Simulation summary

formula  symmetry  system  theory  net moment [μB/atom]
NiFe2As2O8  P21/c, monoclinic  -  r2SCAN  0.0
FeMnSb  P-62m, hexagonal  same cell size and shape as MnFeAs  LDA  1.4